DFT results

According to r2SCAN meta-GGA, tetragonal YAgAs2 (space group P4/nmm) has a free-carrier plasma energy without interband screening of 4.96 eV, a lowest principal unscreened plasma frequency of 1.14 eV, a ħω of the lowest plasmon of 15.12 eV, a solar absorptance of an opaque sample of 46 %, a visible light transmission (VLT) through a 10 nm film of 34 % and an energy width ΔE of the hyperbolic window of 1.05 eV.